DFT results

Within scalar-relativistic Hartree-Fock, a two-atom system of uncharged Al and Xe in free space (lowest electronic state found, relative to the separate atoms) (remark: not checked against measurements) is found to have an interaction potential at an internuclear distance of 1.2 Å of 70.16 eV, an interaction potential at an internuclear distance of 1.3 Å of 51.24 eV, an interaction potential at an internuclear distance of 1.4 Å of 37.38 eV, an interaction potential at an internuclear distance of 1.5 Å of 27.18 eV, an interaction potential at an internuclear distance of 1.6 Å of 19.73 eV and an interaction potential at an internuclear distance of 1.8 Å of 10.48 eV. Within scalar-relativistic LDA, a two-atom system of uncharged Mg and V in free space (lowest electronic state found, relative to the separate atoms) (remark: not checked against measurements) is found to have an interaction potential at an internuclear distance of 0.45 Å of 815.6 eV, an interaction potential at an internuclear distance of 0.5 Å of 595.0 eV, an interaction potential at an internuclear distance of 0.6 Å of 342.1 eV, an interaction potential at an internuclear distance of 0.7 Å of 215.8 eV, an interaction potential at an internuclear distance of 0.8 Å of 144.5 eV and an interaction potential at an internuclear distance of 0.9 Å of 96.79 eV. Within scalar-relativistic Hartree-Fock, an isolated pair of neutral Mg and W atoms (lowest electronic state found, relative to the separate atoms) (remark: not checked against measurements) is found to have an interaction potential at an internuclear distance of 0.6 Å of 704.5 eV, an interaction potential at an internuclear distance of 0.7 Å of 410.7 eV and an interaction potential at an internuclear distance of 0.8 Å of 257.2 eV. Within scalar-relativistic r2SCAN, a two-atom system of uncharged Ar and Ge in free space (lowest electronic state found, relative to the separate atoms) (remark: not checked against measurements) is found to have an interaction potential at an internuclear distance of 0.5 Å of 1121.4 eV, an interaction potential at an internuclear distance of 0.6 Å of 607.6 eV, an interaction potential at an internuclear distance of 0.7 Å of 355.7 eV, an interaction potential at an internuclear distance of 0.8 Å of 224.1 eV, an interaction potential at an internuclear distance of 0.9 Å of 148.1 eV and an interaction potential at an internuclear distance of 1 Å of 99.70 eV. a two-atom system of uncharged Li and Pt in free space (lowest electronic state found, relative to the separate atoms) was studied in scalar-relativistic CCSD(T) (remark: not checked against measurements), where its interaction potential at an internuclear distance of 0.4 Å equals 727.2 eV, its interaction potential at an internuclear distance of 0.45 Å equals 519.4 eV, its interaction potential at an internuclear distance of 0.5 Å equals 378.1 eV and its interaction potential at an internuclear distance of 0.6 Å equals 210.8 eV. Within scalar-relativistic MP2, a two-atom system of uncharged Cu and Rh in free space (lowest electronic state found, relative to the separate atoms) (remark: not checked against measurements) is found to have an interaction potential at an internuclear distance of 0.3 Å of 8270.8 eV, an interaction potential at an internuclear distance of 0.35 Å of 5556.3 eV, an interaction potential at an internuclear distance of 0.4 Å of 3848.0 eV, an interaction potential at an internuclear distance of 0.45 Å of 2758.5 eV, an interaction potential at an internuclear distance of 0.6 Å of 1054.1 eV and an interaction potential at an internuclear distance of 0.7 Å of 577.1 eV. a two-atom system of uncharged Kr and Cd in free space (lowest electronic state found, relative to the separate atoms) was studied in scalar-relativistic MP2 (remark: not checked against measurements), where its interaction potential at an internuclear distance of 2.8 Å equals 0.464 eV, its interaction potential at an internuclear distance of 3 Å equals 0.241 eV, its interaction potential at an internuclear distance of 3.25 Å equals 0.092 eV and its interaction potential at an internuclear distance of 3.5 Å equals 0.021 eV. Within scalar-relativistic CCSD(T), a two-atom system of uncharged Ta and Bi in free space (lowest electronic state found, relative to the separate atoms) (remark: not checked against measurements; lacks spin-orbit coupling, which matters here) is found to have an interaction potential at an internuclear distance of 1.2 Å of 151.0 eV, an interaction potential at an internuclear distance of 1.3 Å of 100.5 eV, an interaction potential at an internuclear distance of 1.4 Å of 66.73 eV, an interaction potential at an internuclear distance of 1.5 Å of 44.37 eV, an interaction potential at an internuclear distance of 1.6 Å of 29.43 eV and an interaction potential at an internuclear distance of 1.8 Å of 11.72 eV. a two-atom system of uncharged K and Ni in free space (lowest electronic state found, relative to the separate atoms) was studied in scalar-relativistic PBE0 (remark: not checked against measurements), where its interaction potential at an internuclear distance of 1.1 Å equals 39.89 eV, its interaction potential at an internuclear distance of 1.2 Å equals 24.65 eV, its interaction potential at an internuclear distance of 1.3 Å equals 14.95 eV, its interaction potential at an internuclear distance of 1.4 Å equals 8.920 eV, its interaction potential at an internuclear distance of 1.5 Å equals 5.272 eV and its interaction potential at an internuclear distance of 1.6 Å equals 3.127 eV. Within scalar-relativistic MP2, an isolated pair of neutral O and Co atoms (lowest electronic state found, relative to the separate atoms) (remark: not checked against measurements) is found to have an interaction potential at an internuclear distance of 0.4 Å of 866.7 eV, an interaction potential at an internuclear distance of 0.45 Å of 601.4 eV, an interaction potential at an internuclear distance of 0.5 Å of 419.4 eV, an interaction potential at an internuclear distance of 0.6 Å of 212.4 eV, an interaction potential at an internuclear distance of 0.7 Å of 113.8 eV and an interaction potential at an internuclear distance of 0.8 Å of 63.50 eV. Within scalar-relativistic ωB97M-V, a two-atom system of uncharged H and Ar in free space (lowest electronic state found, relative to the separate atoms) (remark: not checked against measurements) is found to have an interaction potential at an internuclear distance of 2 Å of 0.464 eV, an interaction potential at an internuclear distance of 2.2 Å of 0.281 eV, an interaction potential at an internuclear distance of 2.4 Å of 0.171 eV and an interaction potential at an internuclear distance of 2.6 Å of 0.105 eV. Within scalar-relativistic PBE0, a two-atom system of uncharged In and Os in free space (lowest electronic state found, relative to the separate atoms) (remark: not checked against measurements; lacks spin-orbit coupling, which matters here) is found to have an interaction potential at an internuclear distance of 1.8 Å of 7.806 eV, an interaction potential at an internuclear distance of 2 Å of 1.714 eV, an interaction potential at an internuclear distance of 2.2 Å of -0.925 eV and an interaction potential at an internuclear distance of 2.4 Å of -2.047 eV. a two-atom system of uncharged Ne and S in free space (lowest electronic state found, relative to the separate atoms) was studied in scalar-relativistic LDA (remark: not checked against measurements), where its interaction potential at an internuclear distance of 0.1 Å equals 11819.4 eV, its interaction potential at an internuclear distance of 0.125 Å equals 8295.4 eV, its interaction potential at an internuclear distance of 0.15 Å equals 6121.5 eV, its interaction potential at an internuclear distance of 0.2 Å equals 3621.7 eV, its interaction potential at an internuclear distance of 0.25 Å equals 2281.2 eV and its interaction potential at an internuclear distance of 0.3 Å equals 1510.7 eV. a two-atom system of uncharged V and La in free space (lowest electronic state found, relative to the separate atoms) was studied in scalar-relativistic MP2 (remark: not checked against measurements), where its interaction potential at an internuclear distance of 2.2 Å equals -0.724 eV. a two-atom system of uncharged Cs and Os in free space (lowest electronic state found, relative to the separate atoms) was studied in scalar-relativistic ωB97M-V (remark: not checked against measurements; lacks spin-orbit coupling, which matters here), where its interaction potential at an internuclear distance of 2 Å equals 2.785 eV, its interaction potential at an internuclear distance of 2.2 Å equals 0.591 eV, its interaction potential at an internuclear distance of 2.4 Å equals -0.481 eV and its interaction potential at an internuclear distance of 2.6 Å equals -0.997 eV. an isolated pair of neutral F and V atoms (lowest electronic state found, relative to the separate atoms) was studied in scalar-relativistic CCSD(T) (remark: not checked against measurements), where its interaction potential at an internuclear distance of 1 Å equals 26.93 eV, its interaction potential at an internuclear distance of 1.1 Å equals 14.31 eV, its interaction potential at an internuclear distance of 1.2 Å equals 6.093 eV, its interaction potential at an internuclear distance of 1.3 Å equals 0.971 eV, its interaction potential at an internuclear distance of 1.4 Å equals -2.037 eV and its interaction potential at an internuclear distance of 1.5 Å equals -3.841 eV. an isolated pair of neutral Ne and Ba atoms (lowest electronic state found, relative to the separate atoms) was studied in scalar-relativistic ωB97M-V (remark: not checked against measurements), where its interaction potential at an internuclear distance of 1.2 Å equals 41.70 eV, its interaction potential at an internuclear distance of 1.3 Å equals 29.11 eV, its interaction potential at an internuclear distance of 1.4 Å equals 20.58 eV, its interaction potential at an internuclear distance of 1.5 Å equals 14.57 eV, its interaction potential at an internuclear distance of 1.6 Å equals 10.25 eV and its interaction potential at an internuclear distance of 1.8 Å equals 4.958 eV. a two-atom system of uncharged Li and Ru in free space (lowest electronic state found, relative to the separate atoms) was studied in scalar-relativistic CCSD(T) (remark: not checked against measurements), where its interaction potential at an internuclear distance of 0.8 Å equals 61.13 eV, its interaction potential at an internuclear distance of 0.9 Å equals 37.24 eV, its interaction potential at an internuclear distance of 1 Å equals 22.57 eV, its interaction potential at an internuclear distance of 1.1 Å equals 13.67 eV, its interaction potential at an internuclear distance of 1.2 Å equals 8.380 eV and its interaction potential at an internuclear distance of 1.3 Å equals 5.296 eV. a two-atom system of uncharged Li and Cd in free space (lowest electronic state found, relative to the separate atoms) was studied in scalar-relativistic CCSD(T) (remark: not checked against measurements), where its interaction potential at an internuclear distance of 2.4 Å equals 0.182 eV and its interaction potential at an internuclear distance of 2.6 Å equals 0.006 eV. Within scalar-relativistic ωB97M-V, a two-atom system of uncharged Li and Tc in free space (lowest electronic state found, relative to the separate atoms) (remark: not checked against measurements) is found to have an interaction potential at an internuclear distance of 0.8 Å of 63.17 eV, an interaction potential at an internuclear distance of 0.9 Å of 39.09 eV, an interaction potential at an internuclear distance of 1 Å of 24.09 eV, an interaction potential at an internuclear distance of 1.1 Å of 14.87 eV, an interaction potential at an internuclear distance of 1.2 Å of 9.299 eV and an interaction potential at an internuclear distance of 1.3 Å of 5.988 eV. an isolated pair of neutral O and Pb atoms (lowest electronic state found, relative to the separate atoms) was studied in scalar-relativistic LDA (remark: not checked against measurements; lacks spin-orbit coupling, which matters here), where its interaction potential at an internuclear distance of 0.9 Å equals 123.0 eV, its interaction potential at an internuclear distance of 1 Å equals 76.02 eV, its interaction potential at an internuclear distance of 1.1 Å equals 45.46 eV, its interaction potential at an internuclear distance of 1.2 Å equals 25.10 eV, its interaction potential at an internuclear distance of 1.3 Å equals 12.05 eV and its interaction potential at an internuclear distance of 1.4 Å equals 3.848 eV. an isolated pair of neutral Ti and Mo atoms (lowest electronic state found, relative to the separate atoms) was studied in scalar-relativistic PBE0 (remark: not checked against measurements), where its interaction potential at an internuclear distance of 0.25 Å equals 9593.2 eV, its interaction potential at an internuclear distance of 0.3 Å equals 6384.4 eV, its interaction potential at an internuclear distance of 0.35 Å equals 4298.9 eV, its interaction potential at an internuclear distance of 0.4 Å equals 2978.4 eV, its interaction potential at an internuclear distance of 0.45 Å equals 2139.2 eV and its interaction potential at an internuclear distance of 0.5 Å equals 1572.4 eV. Within scalar-relativistic r2SCAN, a two-atom system of uncharged V and Ta in free space (lowest electronic state found, relative to the separate atoms) (remark: not checked against measurements; r2SCAN's free V atom has a configuration that isn't the lowest in CCSD(T); lacks spin-orbit coupling, which matters here) is found to have an interaction potential at an internuclear distance of 1.6 Å of 0.923 eV, an interaction potential at an internuclear distance of 1.8 Å of -2.171 eV and an interaction potential at an internuclear distance of 2 Å of -2.652 eV. Within scalar-relativistic PBE0, a two-atom system of uncharged Pd and Ir in free space (lowest electronic state found, relative to the separate atoms) (remark: not checked against measurements; lacks spin-orbit coupling, which matters here) is found to have an interaction potential at an internuclear distance of 1.8 Å of 3.207 eV, an interaction potential at an internuclear distance of 2 Å of -0.600 eV and an interaction potential at an internuclear distance of 2.2 Å of -1.753 eV. a two-atom system of uncharged Cl and Pb in free space (lowest electronic state found, relative to the separate atoms) was studied in scalar-relativistic PBE0 (remark: not checked against measurements), where its interaction potential at an internuclear distance of 0.7 Å equals 676.8 eV, its interaction potential at an internuclear distance of 0.8 Å equals 410.8 eV and its interaction potential at an internuclear distance of 0.9 Å equals 257.3 eV. Within scalar-relativistic PBE0, a two-atom system of uncharged Ar and Ti in free space (lowest electronic state found, relative to the separate atoms) (remark: not checked against measurements) is found to have an interaction potential at an internuclear distance of 0.2 Å of 7682.0 eV, an interaction potential at an internuclear distance of 0.25 Å of 4933.1 eV, an interaction potential at an internuclear distance of 0.3 Å of 3252.5 eV, an interaction potential at an internuclear distance of 0.35 Å of 2225.3 eV, an interaction potential at an internuclear distance of 0.4 Å of 1580.3 eV and an interaction potential at an internuclear distance of 0.45 Å of 1151.2 eV. a two-atom system of uncharged Fe and Te in free space (lowest electronic state found, relative to the separate atoms) was studied in scalar-relativistic PBE0 (remark: not checked against measurements), where its interaction potential at an internuclear distance of 0.3 Å equals 8458.0 eV, its interaction potential at an internuclear distance of 0.35 Å equals 5714.9 eV, its interaction potential at an internuclear distance of 0.4 Å equals 3997.9 eV, its interaction potential at an internuclear distance of 0.45 Å equals 2885.7 eV, its interaction potential at an internuclear distance of 0.5 Å equals 2079.4 eV and its interaction potential at an internuclear distance of 0.6 Å equals 1111.1 eV. a two-atom system of uncharged Co and Hg in free space (lowest electronic state found, relative to the separate atoms) was studied in scalar-relativistic LDA (remark: not checked against measurements), where its interaction potential at an internuclear distance of 1.4 Å equals 28.94 eV, its interaction potential at an internuclear distance of 1.5 Å equals 18.38 eV, its interaction potential at an internuclear distance of 1.6 Å equals 11.44 eV, its interaction potential at an internuclear distance of 1.8 Å equals 4.064 eV, its interaction potential at an internuclear distance of 2 Å equals 0.753 eV and its interaction potential at an internuclear distance of 2.2 Å equals -0.484 eV. Within scalar-relativistic LDA, a two-atom system of uncharged Ru and Bi in free space (lowest electronic state found, relative to the separate atoms) (remark: not checked against measurements) is found to have an interaction potential at an internuclear distance of 0.4 Å of 8162.8 eV, an interaction potential at an internuclear distance of 0.45 Å of 5704.7 eV, an interaction potential at an internuclear distance of 0.5 Å of 4111.6 eV, an interaction potential at an internuclear distance of 0.6 Å of 2291.0 eV, an interaction potential at an internuclear distance of 0.7 Å of 1327.4 eV and an interaction potential at an internuclear distance of 0.8 Å of 785.8 eV. Within scalar-relativistic r2SCAN, an isolated pair of neutral Zn and Pt atoms (lowest electronic state found, relative to the separate atoms) (remark: not checked against measurements) is found to have an interaction potential at an internuclear distance of 0.8 Å of 466.3 eV and an interaction potential at an internuclear distance of 0.9 Å of 281.9 eV. a two-atom system of uncharged Na and Mg in free space (lowest electronic state found, relative to the separate atoms) was studied in scalar-relativistic Hartree-Fock (remark: not checked against measurements), where its interaction potential at an internuclear distance of 1.4 Å equals 9.272 eV, its interaction potential at an internuclear distance of 1.5 Å equals 7.294 eV, its interaction potential at an internuclear distance of 1.6 Å equals 5.892 eV, its interaction potential at an internuclear distance of 1.8 Å equals 4.021 eV, its interaction potential at an internuclear distance of 2 Å equals 2.668 eV and its interaction potential at an internuclear distance of 2.2 Å equals 1.712 eV. a two-atom system of uncharged He and Ne in free space (lowest electronic state found, relative to the separate atoms) was studied in scalar-relativistic MP2 (remark: the same calculation in r2SCAN missed its lab check on noble gases' repulsion below 80 eV), where its interaction potential at an internuclear distance of 0.6 Å equals 44.23 eV, its interaction potential at an internuclear distance of 0.7 Å equals 32.09 eV, its interaction potential at an internuclear distance of 0.8 Å equals 22.77 eV, its interaction potential at an internuclear distance of 0.9 Å equals 15.59 eV, its interaction potential at an internuclear distance of 1 Å equals 10.42 eV and its interaction potential at an internuclear distance of 1.1 Å equals 6.872 eV.